Simulation summary

Zr₃Pd₂ZnAl₃ [P6̄2m, #189] / r²SCAN / mean Bader charge (Zr) 1.48 e / mean Bader charge (Pd) -2.13 e / mean Bader charge (Zn) -1.73 e / mean Bader charge (Al) 0.52 e
La₂AgZn₂ [C2/m, #12] / r²SCAN / mean Bader charge (La) 1.23 e / mean Bader charge (Ag) -0.93 e / mean Bader charge (Zn) -0.76 e
Sc3Zn8 [Immm] / r²SCAN / mean Bader charge (Sc) 1.51 e / mean Bader charge (Zn) -0.57 e
Sr₃Au₃Al [C2/m, #12] / r²SCAN / mean Bader charge (Sr) 1.35 e / mean Bader charge (Au) -1.73 e / mean Bader charge (Al) 1.16 e
Co2Cu [P-3m1] / r²SCAN / mean Bader charge (Co) 0.03 e / mean Bader charge (Cu) -0.05 e
SrRuGe₃ [I4mm, #107] / r²SCAN / mean Bader charge (Sr) 1.39 e / mean Bader charge (Ru) -0.73 e / mean Bader charge (Ge) -0.22 e
ScHf₂Fe₄Ge₄ [Immm, #71] / r²SCAN / mean Bader charge (Sc) 1.59 e / mean Bader charge (Hf) 1.54 e / mean Bader charge (Fe) -0.12 e / mean Bader charge (Ge) -1.05 e
Au₆In [P4/mmm, #123] / r²SCAN / mean Bader charge (Au) -0.16 e / mean Bader charge (In) 0.95 e
Cs₂Cu₂HfSe₄ [C222, #21] / r2SCAN+rVV10 / mean Bader charge (Cs) 0.78 e / mean Bader charge (Cu) 0.31 e / mean Bader charge (Hf) 1.87 e / mean Bader charge (Se) -1.01 e
Co₃RhAs₄ [Pm, #6] / r²SCAN / mean Bader charge (Co) 0.22 e / mean Bader charge (Rh) -0.15 e / mean Bader charge (As) -0.13 e
LaRuSn [Pnma, #62] / r²SCAN / mean Bader charge (La) 1.22 e / mean Bader charge (Ru) -1.07 e / mean Bader charge (Sn) -0.15 e
BaNiFeF₇ [Cc, #9] / r2SCAN+U / mean Bader charge (Ba) 1.77 e / mean Bader charge (Ni) 1.49 e / mean Bader charge (Fe) 2.13 e / mean Bader charge (F) -0.77 e
C₈H₂₀Cu₃N₂O₁₄P₄ [P1̄, #2] / r2SCAN+rVV10 / mean Bader charge (N) -1.14 e / mean Bader charge (H) 0.21 e / mean Bader charge (Cu) 1.26 e / mean Bader charge (C) -0.03 e / mean Bader charge (P) 3.63 e / mean Bader charge (O) -1.43 e
Ba₃AgTe₂O₉ [P3̄m1, #164] / r²SCAN / mean Bader charge (Ag) 0.81 e / mean Bader charge (Ba) 1.62 e / mean Bader charge (Te) 2.96 e / mean Bader charge (O) -1.29 e
Na₄ThNp₃S₈ [R3̄m, #166] / r²SCAN / mean Bader charge (Na) 0.87 e / mean Bader charge (Th) 2.25 e / mean Bader charge (Np) 1.80 e / mean Bader charge (S) -1.39 e
Zr5Co2Ge [I4/mcm] / r²SCAN / mean Bader charge (Zr) 1.12 e / mean Bader charge (Co) -1.76 e / mean Bader charge (Ge) -2.07 e
PdPtAgAl [P4mm] / r²SCAN / mean Bader charge (Pd) -0.97 e / mean Bader charge (Pt) -1.31 e / mean Bader charge (Ag) 0.13 e / mean Bader charge (Al) 2.14 e
MnNi3Ga2 [P4/mmm] / r²SCAN / mean Bader charge (Mn) 0.64 e / mean Bader charge (Ni) -0.42 e / mean Bader charge (Ga) 0.31 e
LiTlCdO₃ [P2₁/m, #11] / r²SCAN / mean Bader charge (Li) 0.91 e / mean Bader charge (Tl) 1.51 e / mean Bader charge (Cd) 1.24 e / mean Bader charge (O) -1.22 e
C₁₃H₁₃ClN₂O₂ [P2₁, #4] / r2SCAN+rVV10 / mean Bader charge (C) 0.25 e / mean Bader charge (H) 0.18 e / mean Bader charge (O) -1.28 e / mean Bader charge (N) -1.38 e / mean Bader charge (Cl) -0.25 e
Cs₂Rb₃IrO₆ [C2/m, #12] / r²SCAN / mean Bader charge (Cs) 0.84 e / mean Bader charge (Rb) 0.84 e / mean Bader charge (Ir) 2.37 e / mean Bader charge (O) -1.09 e
Ta₂Sb₅S₁₂ [C2/m, #12] / r2SCAN+rVV10 / mean Bader charge (Ta) 2.10 e / mean Bader charge (Sb) 1.31 e / mean Bader charge (S) -0.89 e
K2CoF5 [Pmmm] / r2SCAN+U / mean Bader charge (K) 0.91 e / mean Bader charge (Co) 1.96 e / mean Bader charge (F) -0.76 e
Fe₃V₅O₁₆ [P2, #3] / r2SCAN+U / mean Bader charge (Fe) 1.97 e / mean Bader charge (V) 2.32 e / mean Bader charge (O) -1.10 e